Computed values

With r2SCAN, we obtain for La<sub>3</sub>RhGa<sub>3</sub>Si<sub>2</sub> [#189] a N_5d(E<sub>F</sub>) of La in states/(eV·La atom) of 0.47, a N_4f(E<sub>F</sub>) of La in states/(eV·La atom) of 0.054, a N_4d(E<sub>F</sub>) of Rh in states/(eV·Rh atom) of 0.36, a N_4s(E<sub>F</sub>) of Ga in states/(eV·Ga atom) of 0.043, a N_4p(E<sub>F</sub>) of Ga in states/(eV·Ga atom) of 0.20 and a N_3p(E<sub>F</sub>) of Si in states/(eV·Si atom) of 0.097.
Calculations on Rb3InPu3S8 [R-3m] with r2SCAN+rVV10 yield a N_5s(E<sub>F</sub>) of In in states/(eV·In atom) of 0.009, a N_5p(E<sub>F</sub>) of In in states/(eV·In atom) of 0.001, a N_6d(E<sub>F</sub>) of Pu in states/(eV·Pu atom) of 0.039, a N_5f(E<sub>F</sub>) of Pu in states/(eV·Pu atom) of 2.63 and a N_3p(E<sub>F</sub>) of S in states/(eV·S atom) of 0.028.
With r2SCAN, we obtain for La<sub>2</sub>NiPd<sub>3</sub>Ga<sub>4</sub> [#115] a N_5d(E<sub>F</sub>) of La in states/(eV·La atom) of 0.87, a N_4f(E<sub>F</sub>) of La in states/(eV·La atom) of 0.090, a N_3d(E<sub>F</sub>) of Ni in states/(eV·Ni atom) of 0.71, a N_4d(E<sub>F</sub>) of Pd in states/(eV·Pd atom) of 0.21, a N_4s(E<sub>F</sub>) of Ga in states/(eV·Ga atom) of 0.052 and a N_4p(E<sub>F</sub>) of Ga in states/(eV·Ga atom) of 0.62.
Calculations on YPdAl3 [P21/m] with r2SCAN yield a N_4d(E<sub>F</sub>) of Y in states/(eV·Y atom) of 0.68, a N_4d(E<sub>F</sub>) of Pd in states/(eV·Pd atom) of 0.14 and a N_3p(E<sub>F</sub>) of Al in states/(eV·Al atom) of 0.25.